DFT (r2SCAN) gives BaFe8As4 (I4/m) an electronic density of states at the Fermi level N(EF) of 0.44 per eV per atom. DFT (r2SCAN) gives NaSr2TcH6 (Fm-3m) a Vzz at the Na nucleus of 0.00 ×10²¹ V/m², a Vzz at the Sr nucleus of 0.00 ×10²¹ V/m², a Vzz at the Tc nucleus of 0.00 ×10²¹ V/m², a Vzz at the H nucleus of 1.00 ×10²¹ V/m², a ηQ(H) of 0.00 and a H quadrupolar coupling magnitude of 0.069 MHz.